Calculated properties

AcBaAsTe [R3m] by r2SCAN+rVV10 => formation energy per atom -1.87 eV atom⁻¹
Sc4Zr2Sn3N3 [C2/c] by DFT (r2SCAN) => formation energy per atom -1.35 eV atom⁻¹
Eu2Fe(BO3)2 [C2/m] by r2SCAN+U => formation energy per atom -2.78 eV atom⁻¹
Ir2VTi3 [Pmmm] by DFT (r2SCAN) => formation energy per atom -0.70 eV atom⁻¹
HgC4N2H4Cl2 [Imma] by r2SCAN+rVV10 => formation energy per atom -0.13 eV atom⁻¹
K4(CO3)2·3H2O [C2/c] by r2SCAN+rVV10 => formation energy per atom -1.59 eV atom⁻¹
Y2(SeO3)3 (yttrium selenite) [P63/m] by DFT (r2SCAN) => formation energy per atom -1.99 eV atom⁻¹ [expt.: Y2(SeO3)3 (phase not stated): formation enthalpy = -2900 kJ/mol (single crystal, 298 K, solution calorimetry)]
AlCr2VB4 [Pmmm] by DFT (r2SCAN) => formation energy per atom -0.56 eV atom⁻¹
La2Ir4GaAs3 [P-4m2] by DFT (r2SCAN) => formation energy per atom -0.88 eV atom⁻¹
Sn3FeV12 [Pmmm] by DFT (r2SCAN) => formation energy per atom -0.07 eV atom⁻¹
SnIn2Pd4La [R-3m] by DFT (r2SCAN) => formation energy per atom -0.64 eV atom⁻¹
SnPt4Sr2As3 [P-4m2] by DFT (r2SCAN) => formation energy per atom -0.80 eV atom⁻¹
Ag2RuLa3 [P2/m] by DFT (r2SCAN) => formation energy per atom -0.25 eV atom⁻¹
IrY3Se2 [Fddd] by DFT (r2SCAN) => formation energy per atom -1.67 eV atom⁻¹
V2WOs [Fm-3m] by DFT (r2SCAN) => formation energy per atom -0.30 eV atom⁻¹
InMgY6 [P4/mmm] by DFT (r2SCAN) => formation energy per atom -0.15 eV atom⁻¹